[RPBE//r²SCAN+rVV10] W(110) with 0.9 F per nm² on its terrace, etch step *W + *F → WF(g) (the W is an adatom, and takes F from the terrace), 1.13 nm² cell (remark: not checked against measurements; a higher saddle may lie on the way; the open-shell product is less sure; the saddle may be that of another motion): overall barrier (largest rise from any state to a later one, desorption included) = 5.63 eV
[PBEsol ΔSCF on r²SCAN+rVV10 geometries] pristine Ru(0001), surface Ru atom (bonded to H and 9 Ru; level with the adsorbate-free surface's top heavy atom; one of 2 alike) beside reacted (benzene)(1,3-cyclohexadiene)ruthenium (split into C12H13Ru (on Ru) and H (on Ru)), coverage 0.99 × 10¹⁴ cm⁻² (remark: its lab check passed, but had no case like this; other products may be lower): core-level Ru 3d5/2 binding energy (from the Fermi level, calibrated to one measured line) = 279.66 eV, core-level Ru 3d5/2 binding-energy shift (relative to the substrate's own line) = -0.33 eV
[LAK] PtSbS in P2₁3, geometry optimized at the r²SCAN level: product ρλ of resistivity and mean free path (constant mean free path) = 32.1 ×10⁻¹⁶ Ω m²
[DFT-r2SCAN] antipolar orthorhombic (Pbca) HfO2 with Sr on 3.12% of the cation sites and compensating vacancies on 1.56% of the O sites, stress-free, one quasi-random Hf31SrO63 cell (remark: not checked against measurements): shortest edge of the pseudocubic cell = 5.013 Å, middle edge of the pseudocubic cell = 5.091 Å, longest edge of the pseudocubic cell = 5.247 Å
[DFT-HSE06] baddeleyite-type HfO₂, C-on-O substitution, oxygen site having 4 hafnium neighbours, mean distance 2.20 Å, excess of spin-up over spin-down worth 1 μB at charge -1 and 0 μB at charge -2 (remark: one charge is never the lowest (negative U)): mass-weighted displacement ΔQ between the charge states (-1/-2) = 2.46 amu^½ Å, largest displacement of an atom between the charge states (-1/-2) = 0.10 Å
[ωB97M-V without VV10//ωB97X-D3(BJ)] gaseous Sn(NCO)4, name: tetrakis(isocyanato)tin: dipole moment = 0.47 D
[HSE06 on r²SCAN geometries] amorphous InGaZnO4 of low density (5.24 g/cm³), Zn atom (bonded to 3 O; to 4 O without the defect; 2.92 Å from the defect) at an O vacancy holding one H (charge +1; as H on metal; the missing O was bonded to 1 In and 2 Zn; nearest metals Zn at 1.8 Å, In at 2.2 Å, Zn at 2.9 Å, Ga at 3.1 Å and Ga at 3.2 Å) (remark: such values missed their lab check; a learned potential made the glass): quadrupole coupling C_Q of ⁶⁷Zn = 53.3 MHz
[ωB97M-V/SMD//B3LYP-D4 with no outer waters] aqueous conversion of [Ti(C2O4)(OH)2(H2O)2] (distorted octahedral, singlet, ligand bound by 2 carboxyl O) to [Ti(C2O4)(OH)2(H2O)] (trigonal bipyramidal, singlet, ligand bound by 2 carboxyl O), balanced by liquid water; ligand, in any protonation state: oxalate (remark: not checked against measurements): standard Gibbs energy change at 25 °C = 17.0 kJ/mol
[ωB97X-D3(BJ)] gaseous Mg(OAc)2, name: bis(acetato)magnesium: Hirshfeld charge on the Mg atom = 0.67 e, Hirshfeld charge on each acetato ligand = -0.33 e
[CCSD(T)//PBE0-D3(BJ)] gas-phase reaction WO2(NMe2)2 → WO2(NMe2) + NMe2 (remark: not checked against measurements): bond dissociation enthalpy at 298 K = 370.1 kJ/mol
[harmonic transition-state theory on rev-vdW-DF2] the reaction CH3N(CH2)CH2* + O* → CH3N(CH)CH2* + OH* on Mo(110) (remark: this method missed its lab check on barriers): log10 of the forward rate constant in s⁻¹ (200 °C, per site at unit coverages) = 0.0, log10 of the forward rate constant in s⁻¹ (300 °C, per site at unit coverages) = 2.2, log10 of the forward rate constant in s⁻¹ (400 °C, per site at unit coverages) = 3.8, log10 of the backward rate constant in s⁻¹ (300 °C, per site at unit coverages) = 8.4
[ωB97M-V//ωB97X-D3(BJ)] gas-phase dissociation Sn(OMe)2⁺ (rearranged) → Sn(OMe)⁺ + OCH3 (remark: not checked against measurements): dissociation energy at 0 K = 1.54 eV
[transition-state theory on rev-vdW-DF2//r²SCAN+rVV10] bare Cu(111), HfCl4 adsorbed on a full inhibitor layer of hexanethiol (bound by HexSH → C6H13S* + ½ H2; 6.1 per nm²), 1.48 nm² cell, gas at 10 Pa (remark: not checked against measurements; with estimated vibrations): log10 of the equilibrium fractional coverage by the intact molecule, ignoring reactions (250 °C) = -11.1
[detailed balance with unit sticking on optB88-vdW//rev-vdW-DF2] SiI₃CH₂CHCH₂ adspecies on the Si termination of CoSi₂(111) (remark: the same calculation in rev-vdW-DF2 missed its lab check on binding energies): log10 of the desorption rate constant in s⁻¹ (200 °C) = 10.9, log10 of the desorption rate constant in s⁻¹ (300 °C) = 12.4, log10 of the desorption rate constant in s⁻¹ (400 °C) = 13.5
[r²SCAN+rVV10] Re lattice-matched in-plane to an Fe(100) substrate: biaxial misfit strain (positive if stretched) (against fcc (100) at the same volume per atom) = 4.1 %
[r²SCAN+rVV10] o-ZrO₂ (Pca21) with 6.25 cation % Y filled layer by layer into adjacent cation planes stacked along [001] and compensating vacancies at 1.56% of the O positions, stress: 0, cell: Zr₃₀Y₂O₆₃, polarization reversal path: lowest found without constraints, formula units switched: 32 (remark: not checked against measurements): switching barrier = 15.2 meV per formula unit